Calculated properties

With DFT-HSE06, we obtain for interstitial Ar in zinc-blende AlAs (space group F-43m) (remark: a lower state may be missing; this method missed its lab check) an only stable charge of 0.00 e.
Calculations on O_Te in hexagonal MoTe2 with r2SCAN+rVV10 with HSE06 band edges yield an only stable charge of 0.00 e.
With DFT-HSE06, we obtain for Ni_i in ordered Ge0.25Si0.75 (space group P-4m2, No. 115) (an ordered alloy) (remark: a lower state may be missing; a further charge may be stable; this method missed its lab check) an only stable charge of 0.00 e.
With r2SCAN with HSE06 band edges, we obtain for Nb_Ce in fluorite CeO2 (remark: a further charge may be stable; this method missed its lab check) an only stable charge of 1 e.
With DFT-HSE06, we obtain for Sb_P in zinc-blende InP (space group F-43m, No. 216) an only stable charge of 0.00 e.
Calculations on B on Sb's site in rhombohedral Sb2Te3 (space group R-3m) with DD-RSH-CAM (remark: a further charge may be stable; this method missed its lab check) yield an only stable charge of 0.00 e.
With DFT-HSE06, we obtain for Ba_Sn in tetragonal SnO (remark: this method missed its lab check) an only stable charge of 0.00 e.
Calculations on C_N in wurtzite InN with r2SCAN with HSE06 band edges (remark: a further charge may be stable; this method missed its lab check) yield an only stable charge of 0.00 e.
Calculations on B_Al in CuAu-ordered Ga0.5Al0.5As (an ordered alloy) with r2SCAN with HSE06 band edges yield an only stable charge of 0.00 e.
With r2SCAN with HSE06 band edges, we obtain for Nb_Ti in ordered PbZr0.5Ti0.5O3 (space group R3m, No. 160) (remark: a further charge may be stable; this method missed its lab check) an only stable charge of 1 e.
With DFT-HSE06, we obtain for Pt_i in diamond-cubic Ge (space group Fd-3m, No. 227) (remark: a lower state may be missing; a further charge may be stable; this method missed its lab check) an only stable charge of 0.00 e.
Calculations on Al_Ga in α-GaN with DD-RSH-CAM yield an only stable charge of 0.00 e.
Calculations on In_Ga in zinc-blende GaAs (space group F-43m, No. 216) with r2SCAN with HSE06 band edges yield an only stable charge of 0.00 e.
Calculations on Pb on Ge's site in alpha-GeTe (space group R3m) with DFT-HSE06 (remark: this method missed its lab check) yield an only stable charge of 0.00 e.
Calculations on S_Se in wurtzite CdSe (space group P6_3mc, No. 186) with DD-RSH-CAM yield an only stable charge of 0.00 e.
Calculations on an aluminum substitutional on bismuth in tellurobismuthite (Bi2Te3) with r2SCAN+rVV10 with HSE06 band edges (remark: a further charge may be stable; this method missed its lab check) yield an only stable charge of 0.00 e.
With r2SCAN with HSE06 band edges, we obtain for In_Ti in tetragonal BaTiO3 (remark: the perfect host is probably unstable at 0 K; a further charge may be stable; this method missed its lab check) an only stable charge of -1 e.
With DD-RSH-CAM, we obtain for P_As in zinc-blende InAs (space group F-43m, No. 216) (remark: this method missed its lab check) an only stable charge of 0.00 e.
With DFT-HSE06, we obtain for Al_B in c-BN an only stable charge of 0.00 e.
With r2SCAN with HSE06 band edges, we obtain for Al on B's site in zinc-blende BP (space group F-43m) an only stable charge of 0.00 e.
Calculations on Hf_Si in 3C-SiC (space group F-43m, No. 216) with r2SCAN with HSE06 band edges yield an only stable charge of 0.00 e.
Calculations on Li_Cu in cuprite Cu2O with DD-RSH-CAM yield an only stable charge of 0.00 e.
With r2SCAN with HSE06 band edges, we obtain for Si_Ti in tetragonal PbTiO3 (space group P4mm, No. 99) (remark: a further charge may be stable) an only stable charge of 0.00 e.
With DFT-HSE06, we obtain for P on Sb's site in zinc-blende InSb (space group F-43m) (remark: this method missed its lab check) an only stable charge of 0.00 e.